[G0W0@ωB97X-D3(BJ)//ωB97X-D3(BJ)] gaseous W(OMe)2, name: dimethoxotungsten (remark: not checked against measurements; a ground state's spin is unsure): ionization energy of occupied level 1, counted from the highest, degenerate levels grouped = 6.2 eV, ionization energy of occupied level 2, counted from the highest, degenerate levels grouped = 7.6 eV, ionization energy of occupied level 3, counted from the highest, degenerate levels grouped = 7.8 eV, ionization energy of occupied level 4, counted from the highest, degenerate levels grouped = 11.2 eV, ionization energy of occupied level 5, counted from the highest, degenerate levels grouped = 12.2 eV, ionization energy of occupied level 6, counted from the highest, degenerate levels grouped = 15.2 eV
[r²SCAN ΔSCF on r²SCAN+rVV10 geometries] pristine Ru(0001), C atom (in C7H9; bonded to 3 H and C) of the adsorbed product of the step Ru(EtCp)2 → Ru(EtCp)* + EtCp*, at a coverage of 0.99/nm² (remark: its lab check passed, but had no case like this; the product may have lower forms): BE(C 1s) relative to the Fermi edge with single-line experimental calibration = 284.98 eV
[harmonic transition-state theory on r²SCAN+rVV10//rev-vdW-DF2] the reaction Pt(acac)* + O* → Pt* + CH3C(O)2CHC(CH3)O* on Pt(111), acac: acetylacetonate (remark: the same calculation in rev-vdW-DF2 missed its lab check on barriers; the path may rise further; the barrier may be too low, as DFT didn't follow the whole path; only an estimate, as no saddle converged): log10 of the forward reaction rate per site in s⁻¹ at unit coverages and 200 °C = -5.5, log10 of the forward reaction rate per site in s⁻¹ at unit coverages and 300 °C = -2.6, log10 of the forward reaction rate per site in s⁻¹ at unit coverages and 400 °C = -0.5, log₁₀(k_−1/s⁻¹), reverse step, per site with θ = 1 for each reacting adsorbate, T = 300 °C = 5.1
[HSE06] wurtzite GaN in P63mc, As on N's site next to Zn on Ga's site, charge 0, spin 1/2, about Cs symmetry, nucleus: N with 3 Ga at 1.92 to 1.93 Å and 1 Zn at 1.96 Å, 3.25 Å from the atom with the most spin, mean of 2 alike: isotropic hyperfine parameter A_iso of ¹⁴N = 7.72 MHz, ¹⁴N dipolar HFCC A_dip (A∥ = A_iso + 2A_dip) = 3.86 MHz, quadrupolar coupling constant C_Q for nitrogen-14 = -0.69 MHz, η = 0.55, site spin magnetisation (Voronoi-cell integration) = 0.071 electrons, s-projected spin magnetization within the atom's PAW sphere = 0.004 electrons
[r²SCAN ΔSCF on r²SCAN+rVV10 geometries] clean hexagonal La2O3(0001), surface O atom (bonded to 4 La; 0.8 Å below the adsorbate-free surface's top heavy atom) beside reacted XeF2 (split into Xe (on La) and 2 × F (on La)), at a coverage of 0.83/nm² (remark: its lab check passed, but had no case like this; other products may be lower; a little less sure, as it converged slowly): BE(O 1s) relative to E_vac of the surface prior to adsorption (single-line experimental calibration) = 533.28 eV
[r²SCAN+rVV10] α-cristobalite SiO2(101) surface with 4.9 single silanol groups per nm², band of the Si-O stretch of O bonded to Si and Zn (mixed with the Zn-O stretch of O bonded to Si and Zn; one mode per cell) at the reacting site before the step Zn-O-H* + HfCl4 → Zn-O-HfCl3* + HCl (earlier: ZnMe2 binds at O-H and loses Me as CH4, then H2O replaces the grafted group's Me with OH, releasing CH4), 1.6 nm² per periodic cell: mean length of the bonds involved in the stretch = 1.587 Å, k_∥ (Cartesian, interatomic, along the bond) = 32.7 eV/Å², contrib. of named motion to band = 77 %
[r²SCAN with a full core hole] amorphous gallium zinc oxide with an atomic Ga:Zn ratio of 1:2, O atom (neighbours Zn at 1.89 Å (which has 3 O), Zn at 1.98 Å (4 O), Zn at 2.08 Å (4 O), Zn at 2.12 Å (4 O)), melt-quench model no. 4, without defects, 1 eV smearing, energy calibration from the experimental ZnO peak position (remark: such values missed their lab check; a learned potential made the glass): onset energy of the oxygen K-edge NEXAFS spectrum at the 0.25 Mb level = 531.77 eV, centroid energy of the O K-edge absorption spectrum between 528 and 548 eV = 538.71 eV, O K-edge NEXAFS peak position (1st of 4) = 533.5 eV, O K-edge absorption peak energy (2nd of 4 peaks) = 537.0 eV, hν at O K-edge XAS peak 3 of 4 = 542.1 eV, energy position of peak 4 of 4 in the O K-edge X-ray absorption near-edge structure = 544.4 eV
[transition-state theory with Eckart tunneling on r²SCAN-D4//ωB97X-D3(BJ)] gas-phase silylation Cu(P(CH3)3)(acac) + Si2H6 → Cu(P(CH3)3)(SiH3) + SiH3OC(CH3)(CHC(CH3)(O)), acac: acetylacetonate (remark: not checked against measurements): log10 of the high-pressure-limit rate constant (cm³ molecule⁻¹ s⁻¹) at 100 °C = -25.0, log10 of the high-pressure-limit rate constant (cm³ molecule⁻¹ s⁻¹) at 200 °C = -23.1, log10 of the high-pressure-limit rate constant (cm³ molecule⁻¹ s⁻¹) at 300 °C = -21.8, log10 of the high-pressure-limit rate constant (cm³ molecule⁻¹ s⁻¹) at 400 °C = -20.8
[LAK on r²SCAN geometries] amorphous In-Ga-Zn oxide (In:Ga:Zn = 3:2:1), Ga atom (bonded to 4 O; to 5 O without the defect; 2.32 Å from the defect) at an O vacancy with one H 2.4 Å away (charge -1; as H on metal; the missing O was bonded to 1 In, 1 Ga and 2 Zn; the metals nearest to the vacant site are In at 1.7 Å, In at 1.9 Å, Ga at 2.5 Å, In at 2.5 Å and In at 3.4 Å) (remark: such values missed their lab check; a learned potential made the glass; it may ionize in a larger cell; metals trap two of the electrons, and in HSE06 such forms are almost never as stable as charge +1): ⁷¹Ga quadrupolar coupling constant C_Q = -22.1 MHz
[r²SCAN] one additional B atom incorporated in an amorphous Ta36Si14N50 matrix, mean of the values at each cell's most stable position (remark: a most stable site has a host atom moved to another place, and a lower one may have been missed; a learned potential made the glass): closest host-atom distance from B = 1.88 Å, number of host atoms coordinating B = 7
[HSE06] diamond-cubic Ge, Bi_Ge-V_Ge associate, at the measured lattice, charge -2, spin 1/2, about Cs symmetry, nucleus: Ge with 4 Ge at 2.45 to 2.46 Å, 4.24 Å from the atom with the most spin, mean of 2 alike (remark: probably depends on the cell's size; sensitive to the k-mesh; the isotropic part lacks core polarization): a_iso(⁷³Ge) = -3.28 MHz, ⁷³Ge dipolar hyperfine constant T (A∥ = a_iso + 2T) = -1.12 MHz
[r²SCAN-D4/SMD//B3LYP-D4] aqueous-phase reaction SiF3-Si(SiH3)2GeH3 + F⁻ (Si–Si cleavage, SiGe cluster model), extra explicit waters: 3, etchant: 1 M, mechanism: associative (remark: this method missed its lab check; the change with temperature is unreliable; the vibrations don't confirm a saddle): common logarithm of the transition-state theory (TST) rate per bond per second in 1 molar etchant at 80 °C = 7.2
[r²SCAN] amorphous indium zinc oxide with an atomic In:Zn ratio of 1:1, O atom (bonded to 1 In and 2 Zn; 3.27 Å from the defect) at an O vacancy holding one H (charge -1; as H on metal; the missing O was bonded to 1 In and 2 Zn; nearest metals Zn at 1.7 Å, Zn at 1.9 Å, In at 2.1 Å, Zn at 3.3 Å and Zn at 3.5 Å) (remark: such values missed their lab check; a learned potential made the glass; it may ionize in a larger cell; metals trap two of the electrons, and in HSE06 such forms are almost never as stable as charge +1): C_Q(¹⁷O) = 4.83 MHz, quadrupole asymmetry parameter η = 0.18
[rev-vdW-DF2] clean TiN(100) surface, ordered monolayer of the carboxylic acid C8H8O2 (R-COOH → RCOO* + ½ H2, R = benzyl), packing density 4.48 molecules/nm², 2 per supercell: ⟨N_bonds⟩ (molecule–surface) = 2 per molecule, average O(molecule)–Ti(surface) bond distance = 2.07 Å
[rev-vdW-DF2] the reaction HCHO* → HCO* + H* on Al-terminated Ni2Al3(10-11) (remark: this method missed its lab check; the barrier may be too low, as DFT didn't follow the whole path): transition-state energy relative to the adsorbed reactant = 0.88 eV, saddle-point energy with respect to the gaseous reactant = -1.73 eV
[TASK] Ga on Si's site near the interface of SiO2 on the polar faces of Al0.25Ga0.75N, 2.3 Å into the amorphous SiO2 from interface 1, the metal face, (0001), of Al0.25Ga0.75N against SiO2, at a site bonded to 4 O (remark: one site in one model; shallow levels aren't counted): lowest-energy charge state over the entire Al0.25Ga0.75N bandgap = -1 e
[r²SCAN on r²SCAN+rVV10 geometries] amorphous Ta2O5, reaction Ta-O + CH3OH → Ta-OCH3 + H-O of one molecule with one Ta-O bond, at one 2.03 Å bond picked as typical, with the attacked Ta bonded to 6 O, and the leaving O to 3 Ta at angles of 130° and 135° to the bond (remark: not checked against measurements; a learned potential made the glass; other bonds change too; the search is unsure in glasses with a metal): reactant complex energy with respect to the isolated molecule and the empty glass = 0.84 eV
[DD-RSH-CAM] ordered Mg0.125Zn0.875Se in F-43m, no. 216, Ge_Se, ordered alloy, 16e, Zn×4 at 2.47 Å on average: distance between Ge and its nearest neighbor Se in the +4 charge state = 2.54 Å, germanium displacement from the lattice site in the +4 charge state = 2.00 Å, distance between Ge and its nearest neighbor Zn in the +2 charge state = 2.45 Å, germanium displacement from the lattice site in the +2 charge state = 1.15 Å, distance between Ge and its nearest neighbor Zn in the +1 charge state = 2.68 Å, germanium displacement from the lattice site in the +1 charge state = 0.01 Å
[r²SCAN+rVV10] bare InP(110), band of the umbrella of CH3 bonded to Si (3 modes per cell) at the reacting site after the step SiMe3(NMe2) → SiMe3* + NMe2*, 1.5 nm² per periodic cell (remark: not checked against measurements; the product may have lower forms): surface-normal component of the infrared intensity per cell = 11 km/mol
[r²SCAN+rVV10] single hydrogen atom on the (211) face of molybdenum (remark: the slab's magnetism may be an artefact): distance to the closest Mo atom at the energetically most favorable site = 1.89 Å, height above the topmost atom of the clean surface at the most stable adsorption site = 1.38 Å, Bader charge at the preferred adsorption site = -0.50 e, adatom local spin magnetic moment, magnitude, by Hirshfeld analysis at the energetically most favourable site = 0.00 μ_B
[TASK] Mg at the Ga site near the Si3N4-on-GaN polar-face interfaces, 0.9 Å inside GaN from interface 1, Si3N4/GaN on the (0001) Ga face (remark: one site in one model; the same calculation in HSE06 missed its lab check): defect transition level (0/-1) above E_V of GaN = 0.44 eV
[LDA] polar Pca2₁ phase of ZrO2 with 12.5 cat.% Ho and compensating vacancies on 3.12% of O sites, no applied stress, random alloy modelled by one Zr28Ho4O62 SQS, single-domain, axis convention: 1 the longest axis, 3 parallel to P on the fluorite-referenced branch (remark: not checked against measurements; a more distorted form of the stress-free polar phase is lower): 33 component of the piezoelectric stress tensor e = -1.12 C/m², 31 component of the piezoelectric stress tensor e = 0.85 C/m², 32 component of the piezoelectric stress tensor e = -1.17 C/m², 15 component of the piezoelectric stress tensor e = 0.15 C/m², 24 component of the piezoelectric stress tensor e = 0.90 C/m²
[DD-RSH-CAM] ordered AlSb0.5As0.5 in P-4m2, no. 115, Ir_Al, ordered phase of the alloy (remark: spin-orbit coupling matters here, and is left out; less sure for a partly filled d or f shell): (0/+) defect level above the top of the valence band = 0.29 eV, (0/+) defect level below the bottom of the conduction band = 1.13 eV, (-/0) defect level above the top of the valence band = 1.20 eV, (-/0) defect level below the bottom of the conduction band = 0.22 eV
[rev-vdW-DF2] the reaction Ti(CH3)Cl3* + H* → Ti(CH3)Cl2* + HCl* on Al-terminated Al3Ti(110) precovered with 17.1 H per nm², 1.4 nm² cell (remark: this method missed its lab check on clean surfaces' barriers; the barrier may be too high, as the path starts above the reactants' lowest state; the surface itself rearranges; the layer rearranges into a higher form than its reference, and a lower one may exist; the search may have missed a lower arrangement of the layer; a lower path, on which other bonds change too, may exist): reaction barrier referenced to the separately adsorbed reactants = 2.27 eV